Computed values

Crystal; Symmetry; Theory; Energy separation ΔE to the next valence band [eV]
HoCrO4Br; No. 12; DFT-r2SCAN; 0.74
Tb(HCO2)3 (terbium(III) formate); No. 160; DFT-r2SCAN; 0.00
lanthanum lutetium sulfide LaLuS3; No. 63; DFT-r2SCAN; 0.24
Sb2OS2 (antimony oxysulfide); No. 129; r²SCAN+rVV10; 0.00